RbBaHgBi in F-43m by GGA-PBEsol → volume per atom 37.0 Å3/atom
rhombohedral Ba1 Bi1 Br1 Mg1 in R-3m by PET-OMAD-S (machine-learned potential) → volume per atom 34.8 Å3/atom